Computed values

[r2SCAN+rVV10] hydroxylated (-111)-oriented monoclinic HfO2 surface with 2.3 × 10¹⁴ terminal and 2.3 × 10¹⁴ bridging OH per cm², band of the Hf-Cl stretch of Cl bonded to Hf (mixed with the skeletal bend at Hf bonded to seven O; 2 modes per cell) at the reacting site after the step O-HfCl3* + H2O → O-HfCl2(OH)* + HCl (earlier: HfCl4 binds at O-H and loses Cl as HCl), simulation cell of 1.3 nm² (remark: such values missed their lab check in r2SCAN+rVV10; the product may have lower forms; less sure, as it couples to atoms that were held): harmonic vibrational frequency (intensity-weighted average) = 359 cm^-1, harmonic frequency with H replaced by D = 353 cm^-1
[r2SCAN+SOC] 1T-cobalt ditelluride, crystal structure from r2SCAN (remark: without dispersion, so weakly bound layers or chains may lie too far apart): ballistic conductance per unit area across the (0001) plane = 0.307 ×10¹⁵ S/m², ballistic conductance per unit area across the (10-10) plane = 0.516 ×10¹⁵ S/m², ballistic conductance per unit area across the (11-20) plane = 0.523 ×10¹⁵ S/m², ballistic conductance per unit area across the (10-11) plane = 0.459 ×10¹⁵ S/m²
[optB88-vdW//r2SCAN+rVV10] clean (110) surface of molybdenum, reaction BuSH → C4H9S* + H* (by C-H scission; BuSH = butanethiol), supercell area of 1.12 nm² (remark: not checked against measurements): ΔE_rxn (separated reactants → adsorbed products) = -2.04 eV
[scalar-relativistic r2SCAN] an isolated pair of neutral Rb and La atoms, lowest electronic state found, classical scattering by the repulsive part of the potential, by centre-of-mass energy (remark: not checked against measurements): transport cross-section σtr at E = 100 eV = 5.89 Å², transport cross-section σtr at E = 300 eV = 3.55 Å², transport cross-section σtr at E = 1000 eV = 1.88 Å², transport cross-section σtr at E = 3000 eV = 0.997 Å²
[one-shot HSE06 on r2SCAN+rVV10 orbitals and geometries] freestanding anatase (I41/amd) TiO2 (101) slab with 4 cation layers, 2×1 surface supercell (39 Å²), each surface carrying 2 substitutional NH on O sites (remark: not checked against measurements; sensitive to the arrangement of H; one-shot gaps come out too wide in this compound; the k-mesh can miss a band edge): electron affinity (EA) based on the bulk conduction band edge, averaged over the top and bottom surfaces = 3.08 eV
[transition-state theory on r2SCAN+rVV10] clean (100) surface of TiN, reaction [C4H7O]* + Hf(NMe2)4 → NMe2* + [C4H7O]Hf(NMe2)3* (Hf(NMe2)4 = tetrakis(dimethylamido)hafnium) at a full inhibitor layer of butanal (bound by butanal → C4H7O* + ½ H2; 5.6 per nm²), less one molecule per cell,, cell footprint 1.78 nm², gas pressure set to 10 Pa (remark: not checked against measurements; an unconfirmed saddle; the product can fall back, so it assumes a further step that takes 1 s; with estimated vibrations): log10(r_net / s⁻¹) per site at 150 °C, competing reactions neglected = -26.3, log10(r_net / s⁻¹) per site at 250 °C, competing reactions neglected = -25.4, log10(r_net / s⁻¹) per site at 350 °C, competing reactions neglected = -24.7
[transition-state theory on r2SCAN+rVV10] amorphous SiO2 with 4.1 OH per nm², methoxytrimethylsilane adsorbed, 1.45 nm² cell (remark: not checked against measurements; one patch of a glass that a learned potential made; the slab has a lower form): Arrhenius activation energy for molecular desorption (250 °C) = 0.93 eV, base-10 logarithm of the Arrhenius A factor for non-dissociative desorption in s⁻¹ at 250 °C = 18.2, 150 °C rate constant for desorption as the intact molecule, as log10(k/s⁻¹) = 7.0, 250 °C rate constant for desorption as the intact molecule, as log10(k/s⁻¹) = 9.2, 350 °C rate constant for desorption as the intact molecule, as log10(k/s⁻¹) = 10.6, 450 °C rate constant for desorption as the intact molecule, as log10(k/s⁻¹) = 11.6
[HSE06] corundum (alumina), Y_Al, charge +1, spin 1/2, about C1 symmetry, nucleus: O with 4 Al at 1.84 to 1.98 Å, 2.71 Å from the atom with the most spin: ¹⁷O principal hyperfine coupling constant (smallest in magnitude) = 1.94 MHz, intermediate-magnitude principal value of the ¹⁷O hyperfine tensor = 1.95 MHz, principal component of A(¹⁷O) with the largest absolute value = -13.9 MHz, core-polarisation term of the isotropic ¹⁷O HFCC = 4.15 MHz